Compound	Space group	System	Functional	Remark	Result
Na4Li5Cu5SiTe9	C222_1, #20	-	HSEsol	-	mean atomic volume 22.9 A^3/atom
Na2La2TaV3O12	C2, #5	-	r2SCAN	-	formation enthalpy -2.98 eV/atom
Mg2(SO4)S	Pna21	-	r2SCAN	-	calculated smallest direct gap 4.85 eV
RhSbTeO6	P-1	-	r2SCAN+rVV10	-	ρ_calc 6.80 g/cm^3; signed distance to the hull of all other phases (positive above) 31 meV per atom; cohesion energy 4.39 eV/atom
ordered NiSe0.5S0.5	P2_1/m, #11	-	r2SCAN+rVV10	-	magnetic moment 0.00 μB/atom
Sr3La2As4	Pnma, #62	-	r2SCAN	-	mean atomic volume 32.1 A^3/atom
Ca3LaNi2Co2N4 (111) surface	P-4, #81	-	r2SCAN	-	γ_surf 1.35 J/m²
La2NiMnO6	P-62c, #190	transition: Néel	HSE06 fit to orders, Monte Carlo	-	antiferromagnetic ordering temperature T_N by HSE06 total-energy mapping 246 K
BaGeO2(SO4)	P2_1, #4	-	r2SCAN+rVV10	-	formation enthalpy -2.23 eV/atom
Mn2HfSe4	P2_1/m, #11	-	r2SCAN+rVV10	-	formation enthalpy -1.19 eV/atom
LiLa2Rh4As3 (112) surface	P-4m2, #115	-	r2SCAN	-	E_vac − E_F 3.53 eV
Zn2Nb2Te5	P1, #1	-	r2SCAN+rVV10	-	formation enthalpy -0.47 eV/atom
alpha-AgAlO2	-	-	r2SCAN	-	formation enthalpy -2.18 eV/atom
Sc4MoN4	I4/mmm	-	r2SCAN	-	formation enthalpy -1.75 eV/atom
Nb2FeC	P6_3/mmc, #194	double counting: fixed, bands: pbesol, kelvin: 600	PBEsol+DMFT at 600 K with a fixed double counting, paramagnetic	-	band gap of the paramagnetic state from DMFT 0.0 eV; m*/m_band (DMFT) 2.30; γ_DMFT per f.u. 21.2 mJ/(mol K²); largest long-lived local moment of the paramagnet along a single axis from dynamical mean-field theory 1.39 μ_B; largest single-axis instantaneous local moment from dynamical mean-field theory 2.23 μ_B
KSr5Ti4V2N12	P4mm, #99	-	PBEsol	-	formation enthalpy -1.32 eV/atom
TiRu3B2	Pnma, #62	-	r2SCAN	-	formation enthalpy -0.51 eV/atom
BaCaS2	R-3m	-	r2SCAN	-	ρ_calc 3.60 g/cm^3; signed distance to the hull of all other phases (positive above) 52 meV per atom; cohesion energy 4.90 eV/atom
Sc2FeRh4AlB2	P4/mmm, #123	-	r2SCAN	-	magnetic moment 0.23 μB/atom
PdTiO4	Pmn21	(001) surface	r2SCAN	may be polar	γ_surf 1.36 J/m²
CuFeO(AsO4)	Pnma, #62	-	r2SCAN	-	mean atomic volume 11.8 A^3/atom
TiCoRhIn	F-43m, #216	-	r2SCAN	-	largest local moment 1.55 μ_B; saturation magnetization 0.00 T; magnitude of the spin polarisation of the Fermi-level density of states 0.00 %; ferromagnetic stabilization energy relative to the lowest competing magnetic order -52 meV per magnetic atom
MnSc2HfSe6	I4_1/amd, #141	-	r2SCAN+rVV10	-	magnetic moment 0.00 μB/atom
Cu2BeGeSe4	I-4	(102) surface	r2SCAN+rVV10	may be polar	γ_surf 0.67 J/m²
MgZnBeO3	Cc, #9	-	r2SCAN	-	ρ_calc 4.14 g/cm^3; signed distance to the hull of all other phases (positive above) 61 meV per atom; cohesion energy 5.05 eV/atom
K2MgSiO4	C222_1, #20	-	HSE06	-	calculated smallest direct gap 5.57 eV
Y4InN5	P4/mmm	-	r2SCAN	-	calculated smallest direct gap 0.67 eV
Cr2Cu5Ga3	P2_1/m, #11	-	r2SCAN	-	ρ_calc 8.19 g/cm^3; signed distance to the hull of all other phases (positive above) 30 meV per atom
ZrAs2O5	P-1, #2	-	r2SCAN+rVV10	-	mean atomic volume 13.2 A^3/atom
Mg3Co2Ru	Fd-3m	(111) surface	r2SCAN	-	E_vac − E_F 3.64 eV
Ca3SiSe5	Pnma	-	r2SCAN	-	formation enthalpy -1.63 eV/atom
Zn3ZrS5	P31m, #157	-	r2SCAN+rVV10	-	ρ_calc 4.02 g/cm^3; signed distance to the hull of all other phases (positive above) 67 meV per atom; cohesion energy 4.11 eV/atom